DFT results

alpha-WSnO4, ε_biax = +1.5% in the (001) plane by DFT-PBEsol -> lowest optical-branch frequency at the BZ center (negative for an imaginary mode) 24.17 cm⁻¹